DFT results

[HSE06+BSE] LaLuO3 in R-3 (remark: doubtful): binding energy of the lowest direct exciton = 0.543 eV, refractive index at 589 nm with excitons = 2.100
[HSE06 hybrid DFT] La2Al2TeSe3 in Pm, on the lattice of La2Ga2TeSe3: computed band gap = 0.57 eV